Computed values

formula & system & theory & ⟨Co–C⟩ [Å] & shortest intermolecular H···H distance [Å] & smallest intermolecular C–H separation [Å] & shortest intermolecular C···C distance [Å] \\
\hline
solid Co(C15H23Si2)(cod) (C15H23Si2 has SMILES C[Si](C)(C)c1cc([Si](C)(C)C)[c-]2ccccc12) & molecular crystal, space group P21/c, 4 formula units per primitive cell & rev-vdW-DF2 & 2.069 & 2.13 & 2.71 & 3.49 \\